First-principles data

crystal; system; method; remark; result
gaseous Si(SiCl3)Cl; name: chloro(trichlorosilyl)silicon; CCSD(T)//ωB97X-D3(BJ); -; "vertical ionization energy 9.04 eV; adiabatic ionization energy 8.55 eV"
oxidation of the Si–H bond in the SiGe cluster model Si(GeH3)2(OH)–H by H2O2 in aqueous solution; stepwise oxidation mechanism, 3 additional explicit waters, etchant concentration 1 mol/L; ωB97M-V/C-PCM//B3LYP-D4; this method missed its lab check; "Gibbs energy of the reactant complex relative to the separated reactants (25 °C) 26.1 kJ/mol; Gibbs energy of the intermediate relative to the separated reactants (adduct, 25 °C) 85.3 kJ/mol; Gibbs energy of the second transition state relative to the separated reactants (H-O forms, Si-H breaks, O-O breaks and H transfer, 25 °C) 116.3 kJ/mol; Gibbs energy of the product complex relative to the separated reactants (25 °C) -422.8 kJ/mol"
reaction RhCp(CO)2* → RhCp(CO)* + CO* on Rh(111) precovered with 5.1 O per nm²; slab cell with a surface area of 1.57 nm²; harmonic transition-state theory on optB88-vdW//rev-vdW-DF2; "the same calculation in rev-vdW-DF2 missed its lab check on clean surfaces' barriers; the saddle has no imaginary mode on a rigid slab; may be too fast, as any rise to the separated fragments isn't counted"; "log10 of the forward rate constant in s⁻¹ (200 °C) 11.9; log10 of the forward rate constant in s⁻¹ (300 °C) 12.1; log10 of the forward rate constant in s⁻¹ (400 °C) 12.2; log10 of the reaction probability per collision from the gas (300 °C, if the layer doesn't block it) 0.0"
wurtzite ZnO with Mg on 33.3% of the cation sites; stress-free, one quasi-random Zn32Mg16O48 cell; HSE06; this method missed its lab check; calculated band gap (counting any defect levels) 3.29 eV
amorphous InGaZnO4; "Ga atom (bonded to 4 O; 3.80 Å from the defect) at interstitial H (charge -1; as a hydroxyl; nearest metals Ga at 2.6 Å, Zn at 2.6 Å, Zn at 2.8 Å, In at 2.9 Å and In at 3.1 Å)"; HSE06 on r²SCAN geometries; "such values missed their lab check; a learned potential made the glass; metals trap two of the electrons, and in HSE06 such forms are almost never as stable as charge +1"; quadrupole coupling C_Q of ⁷¹Ga -17.8 MHz
interstitial N in a metal/insulator/metal stack of amorphous SiO2 between W(110) electrodes, with 1.8 more O per nm²; interface 1, 1.3 Å from the electrode's surface plane, 8.8×10¹³ /cm²; LAK; one site in one model; "number of Bader electrons that the electrode gains from the defect -0.53; Bader charge of the N atom -1.82 e"
bare W(110) surface versus an amorphous Si3N4 surface with 4.3 NH2 per nm² and 4.3 NH per nm²; "initial uptake of HfCl4 after the inhibitor N,N-dimethylaniline (100 Pa; a full layer wherever it stays), under 10 Pa of precursor"; transition-state theory on optB88-vdW//r²SCAN+rVV10 (no better than guessing on published processes); "r2SCAN+rVV10 missed its lab check on sticking probabilities; first steps on ideal surfaces, not a film's selectivity; one patch of a glass that a learned potential made; the limits are for a further step that takes 1 s or no time; the slab has a lower form; this approach missed its lab check on selectivity; uptake on Si3N4 may be too high; uptake on W(110) may be too low"; "lower limit of log10 of the uptake rate on W(110) over that on Si3N4 (150 °C) -9.3; lower limit of log10 of the uptake rate on W(110) over that on Si3N4 (250 °C) -10.9; lower limit of log10 of the uptake rate on W(110) over that on Si3N4 (350 °C) -12.0; upper limit of log10 of the uptake rate on W(110) over that on Si3N4 (150 °C) 0.0; upper limit of log10 of the uptake rate on W(110) over that on Si3N4 (250 °C) 0.0; upper limit of log10 of the uptake rate on W(110) over that on Si3N4 (350 °C) -0.2"
second intermediate in the aqueous cleavage of the Si-N bond of Si(NHSiH3)(OSiH3)(OH)-NHSiH3 (a cluster model of silicon oxynitride) by HF with H3O⁺; "3 further explicit waters, etchant at 1 mol/L, its parts already together, associative path; at this point: adduct"; B3LYP-D4/C-PCM; -; "Si-N distance (bond to the leaving group) 1.752 Å; Si-F distance (new bond) 1.716 Å; angle between the new bond and the bond to the leaving group 91 degrees"
adsorbed SiCl2SiCl3 on the Si-terminated (111) surface of C54-phase TiSi2 at a preadsorbed Si coverage of 8.8 atoms nm⁻²; slab cell with a surface area of 1.36 nm²; rev-vdW-DF2; this method missed its lab check on clean surfaces; "formation energy (against HCl(g), SiH4(g) and H2(g)) -4.95 eV; change in adsorption energy from the clean surface (positive if weaker) 0.22 eV"
Mo(111) with adsorbed BCl3; -; r²SCAN+rVV10//rev-vdW-DF2; the same calculation in rev-vdW-DF2 missed its lab check; "adsorption energy (negative if bound) -2.89 eV; formation energy (against HCl(g), BH3(g) and H2(g)) -5.30 eV"
isolated neutral P–Cr atom pair; lowest-energy electronic solution found, vs. two non-interacting atoms; scalar-relativistic MP2; not checked against measurements; "interaction energy (0.5 Å apart) 761.2 eV; interaction energy (0.6 Å apart) 450.6 eV; interaction energy (0.7 Å apart) 282.2 eV; interaction energy (0.8 Å apart) 171.9 eV; interaction energy (0.9 Å apart) 102.5 eV; interaction energy (1 Å apart) 62.77 eV"
WO2I2* → WOI2* + O* on W(110); -; RPBE//rev-vdW-DF2; this method puts whole depositions too far uphill; reaction energy (each species adsorbed separately) -0.30 eV
NH2/NH-terminated amorphous Si3N4 (4.3 NH2/nm², 4.3 NH/nm²); "reaction Mo(CO)6 → Mo(CO)5* + CO at a full inhibitor layer of HCOOH (bound by HCOOH + NH2* → CHO2* + NH3; 4.3 per nm²), in-plane cell area 1.16 nm²"; optB88-vdW//r²SCAN+rVV10; "not checked against measurements; its edge-sharing tetrahedra may be unusually reactive; one patch of a glass that a learned potential made; the separated products may be too high; the slab has a lower form"; reaction energy (from the separated reactants to the separated products) 0.58 eV
Al substituting for Co at the Σ5 (310)[001] symmetric tilt grain boundary in fluorite CoSi2; one solute atom per 0.89 nm²; RPBE; "not checked against measurements; the host has moments that may be an artifact; the fracture surfaces are metastable"; Rice-Wang change in the work of separation per solute atom (negative if embrittling) (solute at its most stable site on either fracture surface) -0.62 eV
Ga in place of one Al atom 2.3 Å below the Al-terminated θ-CuAl2(001) surface; -; BEEF-vdW on rescaled rev-vdW-DF2 geometries; the same calculation in rev-vdW-DF2 missed its lab check on pure metals; "substitution energy (Ga taken from gaseous GaH3 minus 3/2 H2, Al returned to solid Al) -1.15 eV; segregation energy (from the like site 4.7 Å deep, negative if this site is favored) -0.01 eV"
amorphous In-Ga-Zn-O (In:Ga:Zn = 1:1:2); "O atom (bonded to 2 In and 2 Zn; 3.98 Å from the defect) at an O vacancy (charge +2; the missing O was bonded to 1 In and 3 Zn; nearest metals Zn at 2.0 Å, Zn at 2.0 Å, Zn at 2.3 Å, In at 2.4 Å and In at 3.3 Å)"; HSE06 on r²SCAN geometries; "such values missed their lab check; a learned potential made the glass; includes a lasting rearrangement of the glass"; quadrupole coupling C_Q of ¹⁷O 1.55 MHz
wz-Al0.67Sc0.33N with a cation-site La concentration of 8.33%; stress-free, Al28Sc16La4N48 SQS supercell, one configuration; r²SCAN+rVV10; -; "effective coordination number of N 3.6; mean bond length of N 1.971 Å"
clean copper (111) surface; "reaction [CH3S]* + Ru(EtCp)2 → EtCp* + [CH3S]Ru(EtCp)* (Ru(EtCp)2 = bis(ethylcyclopentadienyl)ruthenium) at a full inhibitor layer of methanethiol (bound by MeSH → CH3S* + ½ H2; 6.1 per nm²), in-plane cell area 1.48 nm²"; r²SCAN+rVV10; "not checked against measurements; a lower path may exist; from a constrained structure, not a true saddle"; "transition-state energy (relative to the separated reactants) 1.43 eV; activation barrier (from the adsorbed state) 2.18 eV"
dissociation of SiH2FCl into SiH2F and Cl in the gas phase; -; PBE0-D3(BJ)//ωB97X-D3(BJ); not checked against measurements; bond dissociation energy at 0 K 4.78 eV
amorphous In-Ga-Zn oxide (In:Ga:Zn = 1:3:2); "Ga atom (neighbours O at 1.85, 1.86 and 1.87 Å; H at 1.57 Å; nearest metal Ga at 3.03 Å; 1.57 Å from the defect) at interstitial H (charge -1; as H on metal; nearest metals Ga at 1.6 Å, Ga at 2.4 Å, Zn at 2.4 Å, Ga at 2.8 Å and Zn at 2.9 Å)"; r²SCAN; "such values missed their lab check; a learned potential made the glass; usually not the lowest form at this charge; includes a lasting rearrangement of the glass"; "quadrupole coupling C_Q of ⁷¹Ga -18.4 MHz; field-gradient asymmetry η 0.63"
In-Zn-O in the amorphous phase (In:Zn at. ratio 2:1); "In atom (with a share of the trapped electrons; neighbours O at 2.16, 2.17, 2.31 and 2.36 Å; nearest metal In at 3.04 Å; 2.89 Å from the defect) at interstitial H (charge -1; as a hydroxyl; nearest metals In at 2.3 Å, Zn at 2.3 Å, In at 2.4 Å, In at 2.5 Å and In at 2.9 Å)"; r²SCAN; "such values missed their lab check, which had only other elements; a learned potential made the glass; it may ionize in a larger cell; metals trap two of the electrons, and in HSE06 such forms are almost never as stable as charge +1; includes a lasting rearrangement of the glass"; "quadrupole coupling C_Q of ¹¹⁵In 217 MHz; field-gradient asymmetry η 0.50"
the reaction SiCl3F* → SiCl2F* + Cl* on Si-terminated Mo3Si(110); -; optB88-vdW//rev-vdW-DF2; "the same calculation in rev-vdW-DF2 missed its lab check; DFT didn't follow the whole path"; "activation barrier from the adsorbed reactant 0.28 eV; energy of the transition state relative to the gas-phase reactant -0.24 eV"
gaseous SiCl(OH)3⁻; doublet, in loosely held pieces, anion of: chlorotrihydroxysilane; ωB97X-D3(BJ); the ion is at best metastable; "Hirshfeld charge on the Si atom 0.34 e; Hirshfeld charge on the Cl atom -0.63 e; Hirshfeld spin population on the Si atom 0.73; Hirshfeld spin population on the Cl atom 0.00"
gas-phase dissociative electron attachment e⁻ + In(allyl)3 → In(allyl)2 + allyl⁻; -; ωB97M-V//ωB97X-D3(BJ); not checked against measurements; thermochemical threshold energy at 0 K 1.43 eV